Calculated properties

With HSE, we obtain for orthorhombic CuC2N3 (Pnma) a computed smallest direct gap of 4.173 eV.
With GGA-PBEsol, we obtain for tetragonal FeNi4Cd3 (P4/mmm) (on the lattice of FeNi4Zn3) a total magnetic moment per atom of 0.40 μB/atom.
Calculations on cubic V6CoPd (Pm-3) with SCAN yield a density of states N(E) averaged over approximately E_F ± 0.2 eV of 1.265 states/eV per atom.
With rVV10, we obtain for tetragonal RbTl2TaSe4 (I-42m) (remark: doubtful: it includes the strain energy of another functional's geometry) a formation enthalpy of -0.76 eV atom⁻¹.
Calculations on SnSi3CGe3 (P3m1) with GFN1-xTB (tight binding) yield a density of states N(E) averaged over approximately E_F ± 0.2 eV of 0.149 states/eV per atom, a G_H of 32.85 GPa, a Hill-averaged Young's modulus of 87.27 GPa, a C11 of 136.9 GPa, a C12 of 70.63 GPa and a C13 of 52.32 GPa.
Calculations on orthorhombic TiGe3 (Cmcm) (on the lattice of ScGe3) with r2SCAN+SOC yield a density of states N(E) averaged over approximately E_F ± 0.2 eV of 0.421 states/eV per atom.
With r²SCAN, we obtain for tetragonal Ba2Au5Sb2As (P-4m2) (remark: doubtful) a density of states N(E) averaged over approximately E_F ± 0.2 eV of 0.267 states/eV per atom.
Calculations on rhombohedral HfTa2SiC4 (R3m) with GGA-PBEsol yield a formation enthalpy of -0.40 eV atom⁻¹.
Calculations on tetragonal Co8Ag (I4/mmm) with EAM (force field) yield a bulk modulus B of 162 GPa.
With GGA-PBEsol, we obtain for orthorhombic Sc2GeSe (Cmcm) (on the lattice of Sc2SiSe) a density of states N(E) averaged over approximately E_F ± 0.2 eV of 0.439 states/eV per atom.
Calculations on ZrNb2MoS8 (P3m1) with GFN1-xTB (tight binding) (remark: doubtful: it relaxed to a cell whose proportions differ from the given one's by over 8%) yield a V/N of 18.1 A^3/atom.
Calculations on orthorhombic NiSi (Pmmm) with r²SCAN yield a density ρ of 6.592 g/cm^3 and a mean NN distance of 2.452 Å. When NiSi (Pnma) is measured, the density is 5.92 g/cm³.
With HSE, we obtain for orthorhombic Cd3ZnS3Se (Amm2) an electron band mass of 0.16 m_e.
Calculations on cubic CoF2 (Pa-3) (spins parallel) with GGA-PBEsol yield a computed E_gap of 0.00 eV.
Calculations on hexagonal V4AuAlSi2 (P-6m2) with RPA@r2SCAN yield a formation enthalpy of 0.14 eV atom⁻¹.
Calculations on orthorhombic BeCu2PbTe4 (Ama2) with GGA-PBEsol yield a density ρ of 6.497 g/cm^3, a mean NN distance of 2.537 Å, a lattice constant a of 8.430 Å, a unit-cell edge length b of 8.484 Å and a c of 12.21 Å.
With r²SCAN, we obtain for Ca2LaBiO6 (C2/m) a computed E_gap of 2.01 eV.
Calculations on Al2B3N3P2 (R3m) with LAK yield a computed E_gap of 0.00 eV.
With r²SCAN, we obtain for monoclinic NaTiSe2 (C2/c) (remark: doubtful: the gap is so narrow that the bands may be inverted) a hole conductivity effective mass (directional harmonic mean) of 0.897 m_e.
With HSE, we obtain for tetragonal Ti8AsP3Sb4 (I4/mmm) a frequency of the lowest Γ-point optical mode (negative values denote imaginary frequencies) of -89.07 1/cm.
Calculations on cubic Ti5Ru3 (Im-3m) with HSE yield a frequency of the lowest Γ-point optical mode (negative values denote imaginary frequencies) of 164.2 1/cm.
Calculations on monoclinic C31H19N3 (Cc) (-1.5% biaxial strain in the (001) plane, other dimensions held) with PET-OMAD-S+D3(BJ) (machine-learned potential) yield an E(ε) − E(0) of 0.324 meV/atom and an avg. in-plane stress (+ = tension) of -0.430 GPa.
Calculations on rhombohedral ScAl3BN5 (R3m) with PET-OMAD-S (machine-learned potential) (remark: without LO-TO splitting) yield a highest phonon wavenumber at q = 0 (without LO–TO splitting) of 1054 1/cm.
Calculations on trigonal MgTlO6Br (P312) with r²SCAN yield a lattice constant a of 5.071 Å, a c of 4.668 Å, a density ρ of 6.463 g/cm^3 and a mean NN distance of 1.879 Å.